When Ga at the (10$\bar{1}$1)[1$\bar{2}$10] symmetric tilt grain boundary of hcp Ru (one solute per 0.66 nm² of boundary area) is calculated with RPBE (remark: the same calculation in r2SCAN missed its lab check), the energy change on moving the solute from a substitutional site in bulk Ru to the most stable segregation site is -0.52 eV.